1. Ba2SrW2O9 in R-3m, No. 166: SOGGA11 mean electron effective mass 1.00 electron masses